With r2SCAN with semicore states, we obtain for an O atom (bonded to 2 In and 1 Ga at 1.83 to 2.13 Å) in non-crystalline InGaZnO4 formed by cooling at 270 kelvin per picosecond (defect-free, quenched sample 1) (remark: such values missed their lab check; a learned potential made the glass; the sign means little, as η is near 1) a C_Q (e²qQ/h) of ¹⁷O of -4.65 MHz.